Calculated properties

According to binary-encounter-Bethe (BEB) theory on G0W0 levels//ωB97X-D3(BJ), gaseous Ni(OH)(iPr-amd) (name: (N,N'-diisopropylacetamidinato)(hydroxo)nickel) (remark: not checked against measurements) has an electron-impact total ionization cross section (TICS) at 8 eV of 0.0267 Å², an electron-impact total ionization cross section (TICS) at 10 eV of 0.398 Å², an electron-impact total ionization cross section (TICS) at 12 eV of 1.28 Å², an electron-impact total ionization cross section (TICS) at 15 eV of 3.97 Å², an electron-impact total ionization cross section (TICS) at 20 eV of 10.3 Å² and an electron-impact total ionization cross section (TICS) at 30 eV of 20.0 Å². At the binary-encounter-Bethe (BEB) theory on Hartree-Fock orbitals with an ωB97M-V threshold level, gaseous Cr(CO)4(SMe2) (name: tetracarbonyl(dimethyl sulfide)chromium) (remark: not checked against measurements; its ionization threshold is unsure) shows an electron-impact total ionization cross section (TICS) at 8 eV of 0.237 Å², an electron-impact total ionization cross section (TICS) at 10 eV of 0.916 Å², an electron-impact total ionization cross section (TICS) at 12 eV of 1.71 Å², an electron-impact total ionization cross section (TICS) at 15 eV of 3.00 Å², an electron-impact total ionization cross section (TICS) at 20 eV of 6.71 Å² and an electron-impact total ionization cross section (TICS) at 30 eV of 13.9 Å². At the binary-encounter-Bethe (BEB) theory on G0W0 levels//ωB97X-D3(BJ) level, gaseous AlCl2(NMe3) (name: dichloro(trimethylamine)aluminium) (remark: not checked against measurements) shows an electron-impact total ionization cross section (TICS) at 8 eV of 0.156 Å², an electron-impact total ionization cross section (TICS) at 10 eV of 0.586 Å², an electron-impact total ionization cross section (TICS) at 12 eV of 1.33 Å², an electron-impact total ionization cross section (TICS) at 15 eV of 3.82 Å², an electron-impact total ionization cross section (TICS) at 20 eV of 8.67 Å² and an electron-impact total ionization cross section (TICS) at 30 eV of 15.4 Å². At the binary-encounter-Bethe (BEB) theory on G0W0 levels//ωB97X-D3(BJ) level, gaseous TaCl(OH) (name: chloro(hydroxo)tantalum) (remark: not checked against measurements; a ground state's spin is unsure) shows an electron-impact total ionization cross section (TICS) at 8 eV of 0.135 Å², an electron-impact total ionization cross section (TICS) at 10 eV of 0.825 Å², an electron-impact total ionization cross section (TICS) at 12 eV of 1.55 Å², an electron-impact total ionization cross section (TICS) at 15 eV of 3.36 Å², an electron-impact total ionization cross section (TICS) at 20 eV of 5.98 Å² and an electron-impact total ionization cross section (TICS) at 30 eV of 9.10 Å². At the binary-encounter-Bethe (BEB) theory on G0W0 levels//ωB97X-D3(BJ) level, gaseous TiMeF (name: fluoro(methyl)titanium) (remark: not checked against measurements) shows an electron-impact total ionization cross section (TICS) at 8 eV of 0.0577 Å², an electron-impact total ionization cross section (TICS) at 10 eV of 0.355 Å², an electron-impact total ionization cross section (TICS) at 12 eV of 0.870 Å², an electron-impact total ionization cross section (TICS) at 15 eV of 1.80 Å², an electron-impact total ionization cross section (TICS) at 20 eV of 3.73 Å² and an electron-impact total ionization cross section (TICS) at 30 eV of 6.27 Å². According to binary-encounter-Bethe (BEB) theory on G0W0 levels//ωB97X-D3(BJ), gaseous WMe4 (name: tetramethyltungsten) (remark: not checked against measurements) has an electron-impact total ionization cross section (TICS) at 8 eV of 0.274 Å², an electron-impact total ionization cross section (TICS) at 10 eV of 0.776 Å², an electron-impact total ionization cross section (TICS) at 12 eV of 1.95 Å², an electron-impact total ionization cross section (TICS) at 15 eV of 4.50 Å², an electron-impact total ionization cross section (TICS) at 20 eV of 9.40 Å² and an electron-impact total ionization cross section (TICS) at 30 eV of 15.7 Å². According to binary-encounter-Bethe (BEB) theory on G0W0 levels//ωB97X-D3(BJ), gaseous HfBr2 (name: hafnium dibromide) (remark: not checked against measurements; spin-contaminated) has an electron-impact total ionization cross section (TICS) at 8 eV of 0.0483 Å², an electron-impact total ionization cross section (TICS) at 10 eV of 0.672 Å², an electron-impact total ionization cross section (TICS) at 12 eV of 1.64 Å², an electron-impact total ionization cross section (TICS) at 15 eV of 4.37 Å², an electron-impact total ionization cross section (TICS) at 20 eV of 7.92 Å² and an electron-impact total ionization cross section (TICS) at 30 eV of 11.7 Å². At the binary-encounter-Bethe (BEB) theory on Hartree-Fock orbitals with an ωB97M-V threshold level, gaseous SeMe(NiPr2) (name: (diisopropylamido)(methyl)selenium) (remark: not checked against measurements) shows an electron-impact total ionization cross section (TICS) at 8 eV of 0.0352 Å², an electron-impact total ionization cross section (TICS) at 10 eV of 0.780 Å², an electron-impact total ionization cross section (TICS) at 12 eV of 1.65 Å², an electron-impact total ionization cross section (TICS) at 15 eV of 3.80 Å², an electron-impact total ionization cross section (TICS) at 20 eV of 9.29 Å² and an electron-impact total ionization cross section (TICS) at 30 eV of 17.4 Å². According to binary-encounter-Bethe (BEB) theory on G0W0 levels//ωB97X-D3(BJ), gaseous CrS (name: chromium monosulfide) (remark: not checked against measurements; spin-contaminated) has an electron-impact total ionization cross section (TICS) at 8 eV of 0.0397 Å², an electron-impact total ionization cross section (TICS) at 10 eV of 0.667 Å², an electron-impact total ionization cross section (TICS) at 12 eV of 1.91 Å², an electron-impact total ionization cross section (TICS) at 15 eV of 3.52 Å², an electron-impact total ionization cross section (TICS) at 20 eV of 5.45 Å² and an electron-impact total ionization cross section (TICS) at 30 eV of 7.75 Å². At the binary-encounter-Bethe (BEB) theory on G0W0 levels//ωB97X-D3(BJ) level, gaseous ReMe3 (name: trimethylrhenium) (remark: not checked against measurements) shows an electron-impact total ionization cross section (TICS) at 8 eV of 0.513 Å², an electron-impact total ionization cross section (TICS) at 10 eV of 1.51 Å², an electron-impact total ionization cross section (TICS) at 12 eV of 2.69 Å², an electron-impact total ionization cross section (TICS) at 15 eV of 4.94 Å², an electron-impact total ionization cross section (TICS) at 20 eV of 9.08 Å² and an electron-impact total ionization cross section (TICS) at 30 eV of 14.3 Å². According to binary-encounter-Bethe (BEB) theory on G0W0 levels//ωB97X-D3(BJ), gaseous Mo(OMe) (name: methoxomolybdenum) (remark: not checked against measurements) has an electron-impact total ionization cross section (TICS) at 8 eV of 0.133 Å², an electron-impact total ionization cross section (TICS) at 10 eV of 0.989 Å², an electron-impact total ionization cross section (TICS) at 12 eV of 2.14 Å², an electron-impact total ionization cross section (TICS) at 15 eV of 3.74 Å², an electron-impact total ionization cross section (TICS) at 20 eV of 6.29 Å² and an electron-impact total ionization cross section (TICS) at 30 eV of 9.38 Å². At the binary-encounter-Bethe (BEB) theory on G0W0 levels//ωB97X-D3(BJ) level, gaseous MoCpCl (name: chloro(cyclopentadienyl)molybdenum) (remark: not checked against measurements) shows an electron-impact total ionization cross section (TICS) at 8 eV of 0.339 Å², an electron-impact total ionization cross section (TICS) at 10 eV of 1.24 Å², an electron-impact total ionization cross section (TICS) at 12 eV of 2.69 Å², an electron-impact total ionization cross section (TICS) at 15 eV of 5.58 Å², an electron-impact total ionization cross section (TICS) at 20 eV of 10.3 Å² and an electron-impact total ionization cross section (TICS) at 30 eV of 16.6 Å².